| Compound | Space group | System | Method | d_NN(Al–N) at q = -5 [Å] |
|---|---|---|---|---|
| α-Si3N4 | P31c | aluminum interstitial defect (Al_{i}) | DFT-r2SCAN | 1.81 |